First-principles data

We ran DD-PBE0 on r²SCAN geometries on Ag_i in amorphous HfO2 (charge state q = 0, lowest-energy site per supercell, averaged over supercells) (remark: not checked against measurements; a learned potential made the glass; an electronic state is unsure; the glass settled further in some cells) and found that its solution energy with a gas-phase Ag atom as reference is 0.25 eV. We ran PBEsol on r²SCAN geometries on Mg on the Mo site in MoN (space group No. 62) (element-rich limits at μ_i = μ_i(pure element) or where a vacancy formation energy reaches zero, other compounds neglected) (remark: not checked against measurements; the perfect host can distort, which makes this less sure) and found that its Mg impurity formation energy in the Mo-rich limit, referenced to bulk Mg is -0.54 eV and its Mg impurity formation energy in the N-rich limit, referenced to bulk Mg is -1.61 eV. When an Ar interstitial in Ti2N (space group No. 136) (lowest-energy site, relative to Ar gas) is calculated with PBEsol on rescaled r²SCAN geometries (remark: not checked against measurements), the solution energy E_sol excluding zero-point energy is 7.66 eV and the zero-point-corrected dissolution energy (zero-point term from r²SCAN) is 7.72 eV. We ran optB86b-vdW on r²SCAN geometries on an Ag interstitial in NbB2 (space group No. 191) (remark: not checked against measurements; it pushes an atom of B off its site) and found that its dissolution energy of Ag, referenced to bulk Ag is 9.25 eV. We ran r²SCAN on Mo on the Ni site in Ni3Si (space group No. 221) (remark: not checked against measurements) and found that its solution energy of Mo relative to bulk Mo and bulk Ni is 1.71 eV. When Pt on the Ti site in TiSi (space group No. 62) is calculated with PBEsol on r²SCAN geometries (remark: not checked against measurements), the solution energy of Pt relative to bulk Pt and bulk Ti is 1.89 eV. When Rh on Os's site in Os (space group P63/mmc) is calculated with RPBE on r²SCAN geometries (remark: not checked against measurements), the dissolution energy of Rh, referenced to bulk Rh is 0.13 eV. When Rh on Ti's site in Ti (space group P63/mmc) is calculated with PBEsol on r²SCAN geometries (remark: not checked against measurements), the dissolution energy of Rh, referenced to bulk Rh is -0.90 eV. We ran r²SCAN on La_i in amorphous Ni50Zr50 (atom relaxed after insertion at the largest voids, unweighted mean over sites) (remark: not checked against measurements; a learned potential made the glass) and found that its dissolution energy relative to bulk La is 1.10 eV. We ran r²SCAN+rVV10 on one Ne atom in amorphous MgSiO3 (at one cell's lowest site, centred 2.51 Å from the nearest atom of the undisturbed glass, closest contact Ne to O 2.68 Å) (remark: not checked against measurements; a learned potential made the glass) and found that its solution energy E_sol (gas-phase reference, negative = bound) is -0.04 eV and its ZPE correction to E_sol is 0.02 eV. When one Kr atom in amorphous-phase Nb2O5 (lowest-energy site in one cell, centered 2.71 Å from the nearest atom of the pristine glass, shortest contact Kr–O 2.90 Å) is calculated with PBE0-D3(BJ) on r²SCAN+rVV10 geometries (remark: not checked against measurements; a learned potential made the glass), the solution energy E_sol (gas-phase reference, negative = bound) is 0.39 eV. When an extra Sn atom in amorphous La2O3 (charge +4, Fermi level at mid-gap, mean over cells' lowest sites) is calculated with DD-PBE0 on r²SCAN geometries (remark: not checked against measurements; a learned potential made the glass; the glass settled further in some cells), the solution energy with a gas-phase Sn atom as reference is -3.30 eV.